At the BEEF-vdW level, a neutral Sn vacancy (site 1 of 3) in La2Ni3IrSn4 (P-4m2) (30-atom cell, from the pure elements) (remark: doubtful: it includes the strain energy of another functional's geometry) shows an E<sub>f</sub> of 1.94 eV.